Q: What does r2SCAN+rVV10 give for RaBa(O<sub>2</sub>)<sub>2</sub> [C2/m]?
A: The net magnetic moment μ is 0.00 μ_B/atom.

Q: What does r²SCAN give for the (110) surface of Ta2WAu [P4/nmm]?
A: The ΔE<sub>ads</sub> of undissociated H<sub>2</sub>O at the r²SCAN level is -1.04 eV.

Task: estimate the HSE06 result for Li2HgGeTe4 [I-42m].
Answer: calculated E<sub>gap</sub> 1.25 eV

Q: What does r²SCAN give for Sr2Bi3FeO12 [C2/m]?
A: The G-modulus is 39 GPa and the Young's modulus E is 101 GPa.

Task: estimate the HSE06 result for Pb<sub>7</sub>Hf<sub>3</sub>O<sub>20</sub> [P2/c].
Answer: calculated E<sub>gap</sub> 1.71 eV

Q: What does r²SCAN give for Ga38AsN37 [P3]?
A: The cell volume per atom is 11.6 Å³/atom.

Task: estimate the r²SCAN result for the (01-1) surface of BaSr3Be4F16 [P1].
Answer: surface energy σ 0.42 J/m2

Q: What does r²SCAN give for the (021) surface of Hf2Ni3Si4 [Cmce] (no spin)?
A: The E<sub>vac</sub> − E<sub>F</sub> is 4.70 eV.

Task: estimate the r²SCAN result for SrSi [P2<sub>1</sub>2<sub>1</sub>2<sub>1</sub>] (elements: metals) (remark: another defect is cheaper).
Answer: lowest formation energy of an A<sub>B</sub> + B<sub>A</sub> antisite defect pair 3.56 eV

Q: What does r2SCAN+rVV10 give for Cu<sub>2</sub>NiReTe<sub>4</sub> [Fmm2]?
A: The cell volume per atom is 23.3 Å³/atom.

Task: estimate the r2SCAN+rVV10 result for the ordered Ga<sub>0.5</sub>Al<sub>0.5</sub>Sb (101) surface [I-42d].
Answer: surface energy σ 0.85 J/m2

Task: estimate the r²SCAN result for TaMo5N9 [Cm].
Answer: cohesive energy of the solid 5.93 eV per atom and DOS at the Fermi level 0.16 per eV per atom

Q: What does r2SCAN+D4 give for CH [P-3m1]?
A: The crystal density is 1.68 g cm⁻³ and the E<sub>hull</sub> (compound itself excluded from the hull) is 49 meV/atom.

Task: estimate the HSE06 result for MoTe<sub>2</sub> [P-62c].
Answer: calculated E<sub>gap</sub> 1.49 eV
Experimentally, MoTe2 (2H, P63/mmc) has a band gap of 1.0 eV (indirect, bulk).

Q: What does DD-RSH-CAM give for Mg<sub>21</sub>Ti<sub>6</sub>O<sub>26</sub> [Fm-3m]?
A: The calculated E<sub>gap</sub> is 2.42 eV.

Q: What does r²SCAN give for YCu3V4O12 [Im-3]?
A: The net magnetic moment μ is 0.10 μ_B/atom.

Q: What does r²SCAN give for La<sub>2</sub>LuZr<sub>4</sub>S<sub>10</sub> [Cm]?
A: The K<sub>0</sub> is 87 GPa.

Task: estimate the r2SCAN+rVV10, against HSE06's band edges result for N at the O position (N<sub>O</sub>) in Ge<sub>2</sub>O<sub>3</sub> [R-3].
Answer: E<sub>A</sub> − E<sub>V</sub> 1.19 eV and depth of the deepest N level 1.19 eV

Q: What does r2SCAN+rVV10 give for CsCdSb [P4/nmm]?
A: The G-modulus is 10 GPa and the Young's modulus E is 26 GPa.

Task: estimate the r2SCAN+rVV10 result for W10Sb3Se17 [Pm].
Answer: crystal density 9.26 g cm⁻³, E<sub>hull</sub> (compound itself excluded from the hull) 116 meV/atom, cohesive energy of the solid 5.02 eV per atom and DOS at the Fermi level 0.10 per eV per atom

Q: What does r²SCAN give for YIr3Sn2 [P6mm]?
A: The formation energy per atom is -0.50 eV per atom.

Task: estimate the r2SCAN+rVV10 result for Pd<sub>2</sub>Se<sub>3</sub> [P2<sub>1</sub>/m] (non-spin-polarized).
Answer: formation energy per atom -0.31 eV per atom

Task: estimate the r²SCAN result for Li<sub>2</sub>PdAl [P4<sub>2</sub>/mmc].
Answer: G-modulus 33 GPa and Young's modulus E 86 GPa

Q: What does HSE06 give for ordered Sn<sub>0.5</sub>Ge<sub>0.5</sub>Se [Pmc2<sub>1</sub>]?
A: The calculated minimum direct band gap is 1.42 eV.

Q: What does r²SCAN give for Nb<sub>5</sub>Ge<sub>4</sub> [Pnma]?
A: The cell volume per atom is 16.8 Å³/atom.

Task: estimate the r2SCAN+U result for Tl<sub>3</sub>Mo<sub>4</sub>O<sub>12</sub> [R-3].
Answer: cell volume per atom 18.3 Å³/atom

Task: estimate the r²SCAN result for Hf<sub>2</sub>In<sub>2</sub>N [P6<sub>3</sub>/mmc].
Answer: net magnetic moment μ 0.00 μ_B/atom

Task: estimate the HSE06 result for KMgBO<sub>3</sub> [P2<sub>1</sub>3].
Answer: calculated minimum direct band gap 6.42 eV

Q: What does r²SCAN give for FeCo<sub>3</sub>B<sub>2</sub> [Fmm2]?
A: The formation energy per atom is -0.22 eV per atom.

Task: estimate the PBE0 result for KNa<sub>5</sub>Ba<sub>3</sub>O<sub>6</sub> [P2<sub>1</sub>/m].
Answer: calculated minimum direct band gap 4.73 eV, crystal density 4.16 g cm⁻³ and E<sub>hull</sub> (compound itself excluded from the hull) 21 meV/atom

Q: What does r²SCAN give for the (110) surface of AgSO4 [C2/c] (on: anion)?
A: The ΔE_H* (anion site) is -1.79 eV.

Task: estimate the r2SCAN+rVV10 result for LaBi<sub>7</sub>Se<sub>12</sub> [P2<sub>1</sub>/m].
Answer: K<sub>0</sub> 36 GPa